Simulation summary

Within r2SCAN, a Ca₃Ni₇B₂(10-11) slab in R-3m (Ni-terminated, with Ca and B beneath) is found to have an electron work function of 3.17 eV.
Within r2SCAN, a Th₇Ir₃(10-11) slab in P6₃mc (terminated by Th (out of 3 Th), with Th beneath) is found to have an electron work function of 2.94 eV.
The (0001) surface of Pr3TiSb5 in P63/mcm (ending in half a plane of TiSb2 over Pr3Sb3) was studied in r²SCAN+rVV10, where its electron work function equals 3.86 eV.
Within r2SCAN, a Sr₃CaIrO₆(02-21) slab in R-3c (terminated by O (out of SrCaO₂), with O, Sr, Ir, Sr and O beneath) is found to have an electron work function of 3.35 eV.
The (01-12) surface of Hf2RhAl3 in R-3m (ending in half a plane of Hf over RhAl) was studied in r2SCAN, where its electron work function equals 3.78 eV.
a Ta₈Fe(110) slab in I4/mmm (terminated by 3 Ta, with 3 Ta beneath) was studied in r2SCAN, where its electron work function equals 4.96 eV.
Within r2SCAN, a C14 Laves phase MgZn₂(10-11) slab (terminated by a half-occupied layer of Mg, with 2 Zn beneath) is found to have an electron work function of 4.29 eV.
Within r2SCAN, the (100) surface of Zr3ZnIn2 in P4/mmm (ending in ZnIn2 over 3 Zr) is found to have an electron work function of 4.25 eV.
Within r²SCAN+rVV10, a K₂NdP₂S₇(001) slab in P2₁/c (KS-terminated, with P beneath) is found to have an electron work function of 4.32 eV.
Within r2SCAN, a CaGe(110) slab in Cmcm (Ca-terminated, with Ge beneath) is found to have an electron work function of 2.08 eV.
a Cu₃AsO₄(111) slab in P-43m (terminated by a half-occupied layer of O, with 3 O beneath) was studied in r2SCAN, where its electron work function equals 4.84 eV.
Within r²SCAN+rVV10, an YZrSb(101) slab in I4/mmm (terminated by a half-occupied layer of Zr, with Y beneath) is found to have an electron work function of 3.24 eV.
The (01-12) surface of Sr7Ru6O21 in R3 (ending in SrO (out of SrO2) over SrO2 and Ru) was studied in r2SCAN, where its electron work function equals 3.34 eV.
a Heusler Ru₂CrSn(111) slab (terminated by 0.25 Ru (out of Ru), with 0.75 Cr (out of Cr) and Ru beneath) was studied in r2SCAN, where its electron work function equals 3.93 eV.
The (001) surface of marcasite-type RuSb2 in Pnnm (ending in RuSb2 over RuSb2) was studied in r2SCAN, where its electron work function equals 4.39 eV.
a RhIr₃(101) slab in I4/mmm (terminated by a half-occupied layer of Rh, with Ir beneath) was studied in r2SCAN, where its electron work function equals 4.92 eV.
Within r2SCAN, the (10-11) surface of LaNi2Si in R-3m (ending in Ni over La) is found to have an electron work function of 3.54 eV.
Within r2SCAN, a NiAs-type NbS(10-11) slab in P6₃/mmc (terminated by a half-occupied layer of Nb, with S beneath) is found to have an electron work function of 3.58 eV.
Within r2SCAN, an YWC₂(001) slab in Pnma (C-terminated, with W beneath) is found to have an electron work function of 4.40 eV.
Within r2SCAN, the (111) surface of Ca2Pd2Si in Fdd2 (ending in Ca over Si) is found to have an electron work function of 2.50 eV.
Within r²SCAN+rVV10, a LaCeBr₄(100) slab in P2/m (Br-terminated, with Ce beneath) is found to have an electron work function of 4.13 eV.
Within r2SCAN, a BaMgInAl₂(001) slab in Imm2 (Ba-terminated, with Al beneath) is found to have an electron work function of 2.02 eV.
Within r2SCAN, the (001) surface of LaSn in Cmcm (ending in LaSn over LaSn) is found to have an electron work function of 3.09 eV.
a Ce₅Tl₃(110) slab in I4/mcm (terminated by a half-occupied layer of Ce₂Tl₂, with 2 Ce beneath) was studied in r2SCAN, where its electron work function equals 3.58 eV.